1. HfNb4C5 in R-3m, No. 166: MACE-MPA-0 (machine-learned potential) G_VRH 181.9 GPa, Hill-averaged Young's modulus 458.6 GPa, single-crystal elastic constant C11 544.8 GPa, single-crystal elastic constant C12 185.9 GPa, single-crystal elastic constant C13 219.3 GPa, single-crystal elastic constant C33 540.4 GPa
2. MgCdS2 in P3m1, No. 156: WC V/N 23.7 Å^3/atom